First-principles data

Calculations on a C vacancy (charge -2; 3.8 Å into the 4H-SiC from the interface; nearest its centre are Si at 1.2 Å, Si at 1.8 Å and Si at 1.9 Å) in a stack of SiO2-covered 4H-SiC(11-20) with PBEsol on HSE06 geometries (remark: atoms' shifts narrowly missed their lab check; one small model of the interface) yield an initial-state contribution to the defect-induced C 1s binding-energy shift ΔE_B of an individual atom 3.0 Å from the defect center (algebraically 2nd highest of 4 distinct shifts at that distance) of -0.65 eV, a defect-induced C 1s core-level binding energy shift (initial-state approximation, single atom at 3.0 Å from the defect centre, highest-valued of 4 groups there) of -0.58 eV, a defect-induced initial-state C 1s binding-energy shift for one atom 3.1 Å from the defect center (lower-valued of 2 site types at that distance) of -0.99 eV, a defect-induced chemical shift of the carbon 1s binding energy (initial state, one atom, higher-valued of 2 environments at 3.1 Å from the defect centre) of -0.73 eV, a defect-induced initial-state C 1s binding-energy shift for one atom 3.2 Å from the defect center (lower-valued of 2 site types at that distance) of -1.12 eV and a change in C 1s binding energy on introducing the defect (initial-state model, 3-atom average for the higher-valued of 2 kinds of site 3.2 Å from the defect centre) of -1.02 eV.